Formula  System  Method  Remark  EB(As 3d5/2) (adsorbate-free surface E_vac = 0, calibrated to one experimental line) [eV]
bare (110) face of GaAs  surface As atom (bonded to H and 3 Ga; 0.6 Å below the adsorbate-free surface's top heavy atom) beside the adsorbed product of the step N2H4 → NHNH2* + H* (N2H4 dissociates at a bond to H), coverage 0.74 per nm²  HSE06 ΔSCF on r2SCAN+rVV10 geometries  its lab check passed, but had no case like this; its calibration, in a metal, may not carry over; the product may have lower forms  46.22